DFT results

crystal, space group, case, functional, result
SmCoSb2, No. 129, "(101) surface, film 7.8 angstroms in thickness", DFT (PBEsol), "near-Fermi-level density of states (DOS, window half-width ≈ 0.2 eV) 2.663 states/eV per atom; spin polarization around the Fermi energy 85.95 %; largest atomic spin magnetic moment 5.607 Bohr magnetons"
CaAgGe2, -, "(010)-cut slab, thickness t ≈ 8 Å (ordered-cell indices), Au substitution at the outermost Ag sites", DFT-LDA, "near-Fermi-level density of states (DOS, window half-width ≈ 0.2 eV) 0.448 states/eV per atom"
BaZnAl3, -, "(100)-cut slab, approx. thickness 13 Å, Mg instead of the outermost Zn", DFT (PBEsol), "near-Fermi-level density of states (DOS, window half-width ≈ 0.2 eV) 0.439 states/eV per atom"
Zr2PtGa2, No. 127, "(100) surface, film 9.7 angstroms in thickness", r2SCAN meta-GGA, "near-Fermi-level density of states (DOS, window half-width ≈ 0.2 eV) 0.643 states/eV per atom"
Rh4InSn6, No. 121, "(100) surface, film 10.3 angstroms in thickness", vdW-DF2, "near-Fermi-level density of states (DOS, window half-width ≈ 0.2 eV) 0.482 states/eV per atom"
Au8CuIn2, No. 71, "(001) surface, film 17.7 angstroms in thickness", HISS, "near-Fermi-level density of states (DOS, window half-width ≈ 0.2 eV) 0.267 states/eV per atom"
Sn6AsTe3S2, No. 12, "(010) surface, film 6.4 angstroms in thickness", r²SCAN+SOC, "near-Fermi-level density of states (DOS, window half-width ≈ 0.2 eV) 0.261 states/eV per atom"
Ti2Ni3Cu3, No. 155, -, SOGGA, "near-Fermi-level density of states (DOS, window half-width ≈ 0.2 eV) 0.497 states/eV per atom"